Computed values

* adsorbed RhCl(PF3)2 on Rh(111) with preadsorbed H at 5.1 atoms/nm², surface cell area 1.57 nm²: r²SCAN+rVV10//rev-vdW-DF2 (remark: the same calculation in rev-vdW-DF2 missed its lab check on clean surfaces; it may split as it lands; the slab's lower magnetic state isn't used) E$_{ads}$ (negative if bound) -3.80 eV, ΔE$_{ads}$ relative to the clean surface (positive = weaker adsorption) 0.06 eV